Computed values

Task: estimate the r2SCAN+SOC result for a neutral Zn vacancy (site 2 of 2) in Mg3Cd3Zn2S8 [P-4] (32-atom cell).
Answer: total magnetic moment per cell 2 μB, maximum atom-resolved spin moment 0.309 μB and maximum magnitude of the site-projected orbital moment 0.003 μB

Task: estimate the HSE result for a two-dimensional structure of PtSe4V (remark: doubtful).
Answer: EA 4.5 eV

Q: What does HSEsol give for a two-dimensional structure of MoSeTe3W [Pmn21] (1L) (remark: doubtful)?
A: The EA is 3.9 eV.

Q: What does optB86b-vdW give for neutral antisite Sc on the Pd sublattice (next to 8 Pd and 4 Sc) in LaPd6Sc [P4/mmm] (32-atom cell, μi = μi(pure element)) (remark: doubtful: it includes the strain energy of another functional's geometry)?
A: The E_f is -0.9 eV.

Q: What does DFT-LDA give for S7SeZr4 [Cm] (remark: without LO-TO splitting)?
A: The ω_max(Γ) is 332 1/cm.

Q: What does PET-MAD-S 1.6 (machine-learned potential) give for Ag2S3Sb [Imm2]?
A: The cell volume per atom is 24 Å³/atom.

Task: estimate the BEEF-vdW result for an As dopant on a Ge site (site 5 of 8) in Ge8Si5Sn3 [R3m] (1 of 24 replaced).
Answer: electronic density of states near the Fermi level (within about 0.4 eV) 0.137 states/eV per atom

Task: estimate the GGA-PBEsol result for a Sn dopant on a Hf site (site 2 of 2) in Hf3N5Ti2 [I4/mmm] (1 of 15 replaced).
Answer: electronic density of states near the Fermi level (within about 0.4 eV) 0.382 states/eV per atom

Q: What does r²SCAN give for Pt substituting for Ir (next to 1 Co and 6 La) in La6Ir2CoAu [R3] (1 in 6)?
A: The electronic density of states near the Fermi level (within about 0.4 eV) is 0.820 states/eV per atom.

Task: estimate the GGA-PBEsol result for CoNiPt2 [R-3m].
Answer: cell volume per atom 13 Å³/atom

Task: estimate the GGA-PBEsol result for a Re dopant on a Ti site in MoSi2-type PdTi2 (1 of 18 replaced).
Answer: electronic density of states near the Fermi level (within about 0.4 eV) 0.868 states/eV per atom

Q: What does rev-vdW-DF2 give for CaSr5Zn4 (1 0 1) [P4/mmm] (d_slab = 11.3 Å)?
A: The electronic density of states near the Fermi level (within about 0.2 eV) is 0.878 states/eV per atom.

Q: What does r²SCAN give for Ag5Al10Cd [Cm] (dopants close together)?
A: The minimum distance between the two cadmium atoms is 2.971 Å.

Task: estimate the MACE-MPA-0 (machine-learned potential) result for an Ag dopant on a Sn site in tetragonal OSn (1 of 16 replaced) (remark: doubtful: it includes the strain energy of another functional's geometry).
Answer: energy of substitution 2.2 eV

Task: estimate the r²SCAN result for AlB2-type B2Hf (11-20) (d_slab = 7.8 Å).
Answer: electronic density of states near the Fermi level (within about 0.2 eV) 0.399 states/eV per atom

Task: estimate the HSE result for neutral H at an interstitial site in AuCZr3 [Cmcm] (periodic cell with 30 atoms).
Answer: electronic density of states near the Fermi level (within about 0.4 eV) 0.446 states/eV per atom